Simulation summary

Calculations on ReWBa$_2$O$_6$ (space group No. 225) with DFT-PBE yield a density of states within about 0.2 eV of the Fermi level of 0.339 states/eV per atom. Calculations on TaTiGe$_2$ (space group No. 25) (+2% biaxial strain in the (100) plane) with DFT-PBEsol yield a density of states within about 0.2 eV of the Fermi level of 0.450 states/eV per atom, a mean Fermi velocity of 5.726 10⁵ m/s and a mean in-plane stress, positive in tension of 5.210 GPa. Calculations on CoMnNi5Os (space group Pmm2, #25) with DFT-r2SCAN yield a density of states within about 0.2 eV of the Fermi level of 0.686 states/eV per atom, a spin polarisation near the Fermi level of 6.80 % and a largest spin moment on one atom of 3.632 μB. With DFT-PBE, we obtain for hcp rhenium (+3% biaxial strain in the (11-20) plane, other dimensions held) a density of states within about 0.2 eV of the Fermi level of 0.861 states/eV per atom, an energy relative to the unstrained cell of 67.56 meV/atom and a mean in-plane stress, positive in tension of 22.34 GPa. With DFT-r2SCAN, we obtain for Ni$_3$Ir$_3$FeGe (space group No. 99) (remark: not the ground state) a density of states within about 0.2 eV of the Fermi level of 0.762 states/eV per atom, a spin polarisation near the Fermi level of 3.19 % and a largest spin moment on one atom of 3.175 μB. Calculations on MoSiC2 (space group R3m) with DFT-r2SCAN yield a density of states within about 0.2 eV of the Fermi level of 0.366 states/eV per atom and a mean Fermi velocity of 3.167 10⁵ m/s. With DFT-PBEsol, we obtain for NbTaZr$_2$Si$_4$ (space group No. 10) (-1% biaxial strain in the (100) plane) a density of states within about 0.2 eV of the Fermi level of 0.566 states/eV per atom, an energy relative to the unstrained cell of 1.159 meV/atom and a mean in-plane stress, positive in tension of -1.157 GPa. With DFT-PBE, we obtain for an atomically thin sheet of ReSSe a density of states within about 0.2 eV of the Fermi level of 0.788 states/eV per atom and a mean in-plane Young's modulus of the sheet of 76.64 N/m. With PW91, we obtain for AlYS$_3$ (space group No. 221) (at 2.5 GPa) (remark: doubtful) a density of states within about 0.2 eV of the Fermi level of 0.109 states/eV per atom. With DFT-PBE, we obtain for Cu$_5$Ni$_3$ (space group No. 8) (+1.5% biaxial strain in the (001) plane) (remark: doubtful) a density of states within about 0.2 eV of the Fermi level of 0.777 states/eV per atom. With DFT-PBE, we obtain for VTaC$_2$ (space group No. 187) a density of states within about 0.2 eV of the Fermi level of 0.573 states/eV per atom and a mean Fermi velocity of 4.425 10⁵ m/s. Calculations on platinum silicide (space group No. 225) (at 12 GPa) with DFT-PBEsol yield a density of states within about 0.2 eV of the Fermi level of 0.386 states/eV per atom, a mean Fermi velocity of 10.04 10⁵ m/s and an enthalpy relative to the Pnma structure of 421.2 meV/atom. Calculations on V$_6$GeSi (space group No. 200) with LAK yield a density of states within about 0.2 eV of the Fermi level of 1.277 states/eV per atom. Calculations on Pd$_5$CoFe$_4$ (space group No. 123) with DFT (LDA) yield a density of states within about 0.2 eV of the Fermi level of 0.829 states/eV per atom, a spin polarisation near the Fermi level of -62.62 % and a largest spin moment on one atom of 2.803 μB. Calculations on Bi$_2$MoWCl$_2$ (space group No. 187) with DFT (LDA) yield a density of states within about 0.2 eV of the Fermi level of 1.060 states/eV per atom and a largest spin moment on one atom of 0.000 μB. Calculations on NiPdCoRu (space group No. 47) with DFT-r2SCAN yield a density of states within about 0.2 eV of the Fermi level of 0.446 states/eV per atom, a mean Fermi velocity of 5.077 10⁵ m/s, a spin polarisation near the Fermi level of -26.37 % and a largest spin moment on one atom of 2.254 μB. Calculations on Ge$_2$SbGaTe$_5$ (space group No. 156) with DFT-r2SCAN yield a density of states within about 0.2 eV of the Fermi level of 0.285 states/eV per atom. With DFT-PBE, we obtain for Ni$_2$Pt$_2$SiGe$_3$ (space group No. 6) a density of states within about 0.2 eV of the Fermi level of 0.308 states/eV per atom. With rSCAN, we obtain for AlMo$_3$ (space group No. 71) a density of states within about 0.2 eV of the Fermi level of 0.718 states/eV per atom and a mean Fermi velocity of 3.945 10⁵ m/s. Calculations on Ni$_3$Pt$_3$Fe$_2$ (space group No. 115) with vdW-DF-cx yield a density of states within about 0.2 eV of the Fermi level of 0.911 states/eV per atom, a spin polarisation near the Fermi level of -57.24 % and a largest spin moment on one atom of 3.022 μB. With SCAN, we obtain for Al$_2$Mg (space group No. 227) (+0.75% biaxial strain in the (001) plane) a density of states within about 0.2 eV of the Fermi level of 0.332 states/eV per atom, an energy relative to the unstrained cell of 0.578 meV/atom and a mean in-plane stress, positive in tension of 0.739 GPa. Calculations on InPdCuAg (space group No. 216) with WC yield a density of states within about 0.2 eV of the Fermi level of 0.328 states/eV per atom and a mean Fermi velocity of 11.10 10⁵ m/s. With DFT-PBEsol, we obtain for Ni$_6$FeMn (space group No. 123) a density of states within about 0.2 eV of the Fermi level of 0.756 states/eV per atom, a spin polarisation near the Fermi level of -36.18 % and a largest spin moment on one atom of 3.280 μB. With AM05, we obtain for Al2W3 (space group C2/m) (on the lattice of Ti2W3) a density of states within about 0.2 eV of the Fermi level of 0.400 states/eV per atom. Calculations on Ta (space group Fm-3m) with DFT-PBE yield a density of states within about 0.2 eV of the Fermi level of 1.226 states/eV per atom, a mean Fermi velocity of 5.523 10⁵ m/s and an energy relative to the P42/mnm structure of 243.1 meV/atom. With DFT (LDA), we obtain for MoSnO$_5$ (space group No. 38) (at 5 GPa) (remark: doubtful) a density of states within about 0.2 eV of the Fermi level of 0.159 states/eV per atom. With DFT (LDA), we obtain for NbFeTe$_4$ (space group No. 10) a density of states within about 0.2 eV of the Fermi level of 0.694 states/eV per atom, a spin polarisation near the Fermi level of -22.92 % and a largest spin moment on one atom of 1.244 μB. With revPBE, we obtain for NiPt$_2$Fe (space group No. 123) (-1% uniaxial strain along [001]) a density of states within about 0.2 eV of the Fermi level of 0.794 states/eV per atom, a mean Fermi velocity of 3.741 10⁵ m/s, a spin polarisation near the Fermi level of -53.68 % and a largest spin moment on one atom of 3.177 μB. Calculations on Bi$_2$PbMg (space group No. 123) (+2.4% biaxial strain in the (001) plane) with PW91 yield a density of states within about 0.2 eV of the Fermi level of 0.486 states/eV per atom. With DFT-PBE, we obtain for ReV$_2$NbZr$_2$ (space group No. 12) (+1.5% biaxial strain in the (010) plane) a density of states within about 0.2 eV of the Fermi level of 1.140 states/eV per atom, an energy relative to the unstrained cell of 5.451 meV/atom and a mean in-plane stress, positive in tension of 3.086 GPa. With DFT-PBEsol, we obtain for W$_2$CdZnO$_6$ (space group No. 155) (-1.5% biaxial strain in the (0001) plane) a density of states within about 0.2 eV of the Fermi level of 0.417 states/eV per atom, an energy relative to the unstrained cell of 3.795 meV/atom and a mean in-plane stress, positive in tension of -3.438 GPa. Calculations on Mo$_3$W$_2$Nb (space group No. 12) (-0.8% biaxial strain in the (001) plane) with DFT-PBE yield a density of states within about 0.2 eV of the Fermi level of 0.476 states/eV per atom.